First-principles data

gaseous Cu(nacnac)(PF3) (name: (N,N'-dimethyl-2,4-pentanediiminato)(trifluorophosphine)copper) was studied in ωB97X-D3(BJ), where its ZPE equals 5.604 eV.
gaseous PdCpH⁺ (doublet, rearranged, cation of: (cyclopentadienyl)hydridopalladium) was studied in ωB97X-D3(BJ), where its ZPE equals 2.586 eV.
Within ωB97X-D3(BJ), gaseous V(SiMe3)Cl3⁺ (triplet, rearranged, cation of: trichloro(trimethylsilyl)vanadium) is found to have a ZPE of 3.176 eV.
gaseous BMe3(SMe2) (name: (dimethyl sulfide)trimethylboron) was studied in ωB97X-D3(BJ), where its ZPE equals 5.274 eV.
Within ωB97X-D3(BJ), gaseous MnCp(CO)(SMe2)⁻ (quartet, in loosely held pieces, anion of: carbonyl(cyclopentadienyl)(dimethyl sulfide)manganese) (remark: a ground state's spin is unsure) is found to have a ZPE of 4.552 eV.
Within ωB97X-D3(BJ), gaseous Sb(tBu)Cl2⁺ (doublet, cation of: (tert-butyl)dichloroantimony) is found to have a ZPE of 3.345 eV.
gaseous YCp2H⁺ (doublet, rearranged, cation of: bis(cyclopentadienyl)hydridoyttrium) was studied in ωB97X-D3(BJ), where its ZPE equals 4.853 eV.
Within ωB97X-D3(BJ), gaseous MgCp(OtBu)⁻ (doublet, anion of: (tert-butoxo)(cyclopentadienyl)magnesium) (remark: the ion is at best metastable) is found to have a ZPE of 5.661 eV.
gaseous MgPh2⁻ (doublet, anion of: diphenylmagnesium) was studied in ωB97X-D3(BJ), where its ZPE equals 4.889 eV.
gaseous SbCl2(OSiMe3) (name: dichloro(trimethylsiloxo)antimony) was studied in ωB97X-D3(BJ), where its ZPE equals 3.231 eV.
Within ωB97X-D3(BJ), gaseous SeCl(NiPr2)⁺ (doublet, cation of: chloro(diisopropylamido)selenium) (remark: the ion is at best metastable) is found to have a ZPE of 5.394 eV.
Within ωB97X-D3(BJ), gaseous YCl3(PMe3)⁺ (doublet, cation of: trichloro(trimethylphosphine)yttrium) is found to have a ZPE of 3.212 eV.
gaseous Ni(CO)3(py)⁻ (doublet, in loosely held pieces, anion of: tricarbonyl(pyridine)nickel) was studied in ωB97X-D3(BJ), where its ZPE equals 3.074 eV.
gaseous MgH(NiPr2) (name: (diisopropylamido)hydridomagnesium) was studied in ωB97X-D3(BJ), where its ZPE equals 5.439 eV.
gaseous Hf(NMe2)3(NSi2H6)⁻ (doublet, anion of: tris(dimethylamido)(disilylamido)hafnium) was studied in ωB97X-D3(BJ) (remark: the ion is at best metastable), where its ZPE equals 8.145 eV.